Calculated properties

Sc4CSb2 (I4/mmm) by OFR2 → formation energy -0.96 eV per atom
Cs2NaYbCl6 (Fm-3m), +2.4% biaxial strain in the (001) plane by DFT-HSE06 → density 3.490 g/cm³, mean distance to the nearest neighbour 2.849 Å, shortest distance from Cl to its first shell of neighbours 2.574 Å, longest distance from Cl to its first shell of neighbours 2.902 Å, strain normal to the (001) plane -1.248 %